Calculated properties

compound, case, method, remark, result
2H-MoS2 (P63/mmc) with V on 4.17% of the Mo sites (7.7×10²⁰ cm⁻³), "bulk layered crystal, periodic array of neutral dopants, at the undoped r2SCAN+rVV10 lattice, no spin-orbit coupling", r2SCAN on r2SCAN+rVV10 geometries, the same calculation in HSE06 missed its lab check, Drude optical mass parallel to c for the rigid valence bands of the undoped host with the same number of holes 1.07 m_0; optical effective mass perpendicular to the c axis of the undoped host in the rigid-band approximation at the same hole concentration 0.781 m_0
"SnO₂:W (P42/mnm, 3.12% of Sn sites, [W] = 8.6×10²⁰ cm⁻³)", "periodically doped with neutral impurities, r2SCAN cell parameters from before doping, excluding SOC", LAK on r2SCAN geometries, the same calculation in HSE06 missed its lab check, c-axis optical effective mass of the undoped host at the same electron density in the rigid-band approximation 0.335 m_0; optical effective mass normal to c of the undoped host at the same electron density in the rigid-band approximation 0.409 m_0
P63mc GaN containing 1.2×10²¹ cm⁻³ of Ge_Ga substitutional defects (2.78% of Ga sites), "periodically doped with neutral impurities, r2SCAN cell parameters from before doping, excluding SOC", TASK on r2SCAN geometries, the same calculation in HSE06 missed its lab check, c-axis optical effective mass of the undoped host at the same electron density in the rigid-band approximation 0.409 m_0; optical effective mass normal to c of the undoped host at the same electron density in the rigid-band approximation 0.465 m_0
"GaN:Se (P6_3mc, N_Se = 9.2×10²⁰ cm⁻³, substitutional on 2.08% of the N sublattice)", "periodically doped with neutral impurities, r2SCAN cell parameters from before doping, excluding SOC", LAK on r2SCAN geometries, the same calculation in HSE06 missed its lab check, c-axis optical effective mass of the undoped host at the same electron density in the rigid-band approximation 0.390 m_0; optical effective mass normal to c of the undoped host at the same electron density in the rigid-band approximation 0.437 m_0